Computed values

1. sodium molybdate (space group Fd3̄m), +0.5% uniaxial strain parallel to [001]: r2SCAN (remark: doubtful) electron effective mass 4.86 m₀
2. Si₂GeO₆ (space group C222), (010) in-plane biaxial strain of +1%: PBEsol electron effective mass 0.55 m₀
3. MoCo2 (space group Fd-3m): r2SCAN+rVV10 (remark: doubtful) E_form 0.06 eV per atom
4. InScO3 (space group R3c): MACE-MPA-0+D3(BJ) (machine-learned potential) E_form -2.76 eV per atom